Simulation summary

theta-aluminum oxide, V$_{O}$ center, charge -1, spin 1/2, on the O site with 3 Al at a mean 1.79 Å, about Cs symmetry, nucleus: Al with 3 O at 1.81 to 1.88 Å and 1 Al at 2.46 Å, 3.04 Å from the atom with the most spin, mean of 2 alike / r²SCAN on HSE06 geometries (remark: the isotropic part lacks core polarization) / isotropic hyperfine parameter a for ²⁷Al 158 MHz / b(²⁷Al) = (A$_{∥}$ − A$_{iso}$)/2 23.9 MHz